| formula | space group | system | functional | remark | result |
|---|---|---|---|---|---|
| ordered Sn3.5Ge1.5Pb | P3m1 | - | DFT-PBE | - | average volume per atom 34.3 Å³/atom |
| Pt2 S2 Se1 Sn1 Te3 | - | freestanding sheet, -1.2% uniaxial strain along the shortest lattice vector | PBE0@PBE | - | calculated lowest direct bandgap 2.459 eV |
| C1 N3 Nb2 Sc2 | R-3m | -2% isotropic strain within the (0001) plane | PET-MAD-S 1.6 (machine-learned potential) | - | average volume per atom 11.0 Å³/atom |
| Sr2TiRuO6 (strontium titanium ruthenium oxide) | P4/mmm | +1.6% isotropic strain within the (001) plane | DFT-PBEsol | - | out-of-plane strain ε⊥ for the (001) orientation -0.928 % |
| CoCl2 (cobalt chloride) | - | freestanding sheet, -1.5% uniaxial strain along the shortest lattice vector | DFT-r2SCAN | - | lowest Γ-point phonon frequency excluding acoustic modes (imaginary reported as negative) 157.7 cm^-1 |
| hcp Pd | P6_3/mmc | - | RPBE | without LO-TO splitting | highest-frequency Γ mode without LO–TO splitting 193 cm^-1 |
| MgZnHgTe3 (magnesium zinc mercury telluride) | Imm2 | -2% isotropic strain within the (001) plane | DFT-PBEsol | - | hole eff. mass (directional harmonic avg.) 0.178 m_e; strain energy Es 3.884 meV per atom; mean biaxial stress (tension positive) -0.961 GPa |
| C5 Ge3 Si8 | Cm | ε_[001] = +1.2%, uniaxial | DFT-r2SCAN | - | distance from germanium to the furthest atom in its first coordination sphere 2.345 Å; mean lateral strain ε_lat -0.361 % |
| Mg2ZnO3 (magnesium zinc oxide) | C2/m | -3% (001) biaxial strain, out-of-plane dimension fixed | DFT-PBEsol | - | strain energy Es 24.24 meV per atom; mean biaxial stress (tension positive) -14.32 GPa |
| Mg2CaHgO4 (magnesium calcium mercury oxide) | R3m | - | PBE+D3(BJ) | - | electron band mass 0.36 m_e |
| Bi1 Ga1 In3 P3 | Pmm2 | - | PET-MAD-S 1.6 (machine-learned potential) | without LO-TO splitting | highest-frequency Γ mode without LO–TO splitting 329 cm^-1 |
| ordered In0.5Ga0.25Al0.25Sb | Fmm2 | +0.75% isotropic strain within the (001) plane | DFT-PBE | - | distance from aluminum to the furthest atom in its first coordination sphere 2.730 Å; out-of-plane strain ε⊥ for the (001) orientation -0.779 % |